{"formula": "amorphous InGaZnO4 quenched at 3 K/ps", "case": "Zn atom (bonded to 5 O; 3.21 Å from the defect) at an O vacancy (charge +2; the missing O was bonded to 2 Ga and 1 Zn; nearest metals Ga at 1.9 Å, Zn at 1.9 Å, Ga at 2.0 Å, Zn at 3.2 Å and Zn at 3.3 Å)", "xc": "r²SCAN", "remark": "not checked against measurements; a learned potential made the glass; without the cell's charged background, about 0.2 eV higher per unit of positive charge; with the core hole its sign may differ", "Zn 1s XPS binding energy shift (initial-state approximation) referenced to the mean of all Zn sites in the defect-free film [eV]": -0.33, "initial-state Zn 1s core-level shift (CLS) from the same atom's binding energy in the pristine structure [eV]": -0.09}